shorted metal-ferroelectric-metal structure of Pca2_1 Hf0.5Zr0.5O2(001) with Ti-terminated TiN(111) as top and bottom electrodes, 8 cation planes thick, ordered alloy, rock-salt TiN strained to fit the film, abrupt single-domain model, polarization counted from cubic fluorite, with 1 O added for each outermost cation at its top interface, polarized away from the top interface
functional: PBEsol on r2SCAN+rVV10 geometries
remark: not checked against measurements; the film became distorted at an interface; the reference film became distorted at an interface; includes any change in the interface's reconstruction
energy change from the stoichiometric interface (relative to O2 at 0 K, uncorrected): -4.82 eV per O added